formula & system & theory & remark & result \\
\hline
F segregated to the coincidence interface between Mo(110) and N-terminated wurtzite AlN(000-1) & substituting on the most open Mo site, one solute atom per 0.84 nm², matched at 6:5 surface cells, rotated by 19.5°, AlN strained by 1.4% and -0.6% & r²SCAN & not checked against measurements; an idealized interface, with no sites tried inside the AlN; the solute relaxes over 1 Å off that site & segregation energy from a substitutional site in bulk Mo (negative if bound) -0.19 eV \\
amorphous indium zinc oxide with an atomic In:Zn ratio of 1:5 & O atom (neighbours Zn at 1.91 Å (which has 4 O), Zn at 1.91 Å (4 O), In at 2.07 Å (6 O); H at 2.29 Å; 2.29 Å from the defect) at interstitial H (charge 0; as H on metal; nearest metals Zn at 1.8 Å, In at 2.0 Å, Zn at 2.8 Å, Zn at 2.9 Å and Zn at 3.0 Å) & LAK on r2SCAN geometries & a learned potential made the glass; the structure isn't a minimum in HSE06; this form is never the stable one in HSE06 & net s spin on the atom (in its PAW sphere) 0.005 electrons; net p spin on the atom (in its PAW sphere) 0.127 electrons \\